According to r2SCAN meta-GGA, Ba1 Ge3 Pt1 [I4mm] has a lowest optical phonon at the zone centre (negative if imaginary) of 95.57 cm⁻¹.